Computed values

| Formula | Symmetry | Theory | Remark | ω_max(Γ) [cm⁻¹] |
|---|---|---|---|---|
| tetragonal Nb3W2 | I4/mmm | PET-MAD-S 1.6 (machine-learned potential) | without LO-TO splitting | 207 |
| tetragonal Al2Co5Ni | I4/mmm | PBEsol | without LO-TO splitting | 376 |
| CsLaSn2O6 | P4/mmm | PBEsol | without LO-TO splitting | 698 |
| tetragonal Ir2MnZn | P4/mmm | MACE-MPA-0 (machine-learned potential) | not the ground state; without LO-TO splitting | 257 |
| monoclinic O8Sr2Zr3 | C2/m | r2SCAN+D3(BJ)-ATM | without LO-TO splitting | 651 |
| Ca6SO2Br6 | P-31m | SevenNet-l3i5+D3(BJ) (machine-learned potential) | without LO-TO splitting | 319 |
| orthorhombic BMoNb | Cmcm | PET-OMat-S (machine-learned potential) | without LO-TO splitting | 594 |
| monoclinic lithium metaarsenite | P2_1/m | LDA | doubtful: it relaxed to a cell whose proportions differ from the given one's by over 8%; without LO-TO splitting | 818 |